- In2Sb2TeS3Se2 (Pm): PBEsol+D3(BJ) (remark: doubtful: it includes the strain energy of another functional's geometry) energy of mixing from InSbS2Se and InSbTe2Se in the P21/m structure 42.06 meV/atom
- IrPdSi (F-43m): PET-OMat-S (machine-learned potential) shear modulus (Hill average) 76.37 GPa, Young's modulus (Hill average) 203.8 GPa, elastic constant C11 389.6 GPa, elastic constant C12 112.0 GPa, elastic constant C44 50.01 GPa, Poisson's ratio (Hill average) 0.334
- Mg$_4$Te$_3$O (P-43m): HSE06 theoretical smallest direct gap 1.202 eV, hole mass (harmonic mean over directions) 0.505 m_e, shear modulus (Hill average) 17.51 GPa, Young's modulus (Hill average) 46.98 GPa, elastic constant C11 67.21 GPa, elastic constant C12 40.37 GPa
- V$_2$CSn MAX phase: PBEsol lowest optical phonon at the zone centre (negative if imaginary) 76.02 cm⁻¹, resistivity from phonons at 300 K (in the basal plane) 20.13 μΩ cm, resistivity from phonons at 300 K (along c) 41.88 μΩ cm, electron-phonon coupling constant λ 0.577, electrons' mean free path at 300 K 4.608 nm